First-principles data

At the PBE level, a substitutional Sc impurity at the Ti site (site 2 of 3) in TiSiC2 (space group P3m1, no. 156) (1 in 9) shows a substitutional energy of 1.2 eV. At the LDA level, a substitutional Te impurity at the Cl site in Ti2N2ClBr (space group R3m, no. 160) (1 in 4) (remark: doubtful: it includes the strain energy of another functional's geometry) shows a substitutional energy of 3.1 eV. At the r²SCAN level, Cl substituting for S in CdZn3SeSTe2 (space group Cm) (1 in 4) shows a substitutional energy of 1.1 eV. At the LDA level, Zn substituting for Si in NiSi2 (space group Immm) (under +2% of biaxial strain in the (110) plane, 1 in 16) (remark: doubtful: it includes the strain energy of another functional's geometry) shows a substitutional energy of -0.2 eV. At the PBEsol level, a substitutional Bi impurity at the Te site (site 2 of 3) in HgCd5S3Te3 (space group P3m1, no. 156) (1 in 9) shows a substitutional energy of 1.7 eV. At the PBE level, a substitutional Al impurity at the Si site (site 1 of 5) in SnSi5C6 (space group P3m1, no. 156) (1 in 15) shows a substitutional energy of 1.1 eV. At the MACE-MPA-0+D3(BJ) (machine-learned potential) level, Sb substituting for Sn in Cs2SnBrI5 (space group I4mm) (1 in 4) shows a substitutional energy of 0.6 eV. According to PBEsol, a substitutional P impurity at the O site (site 3 of 8) in Ta2ScLaO8 (space group P1, no. 1) (1 in 16) has a substitutional energy of 6.1 eV.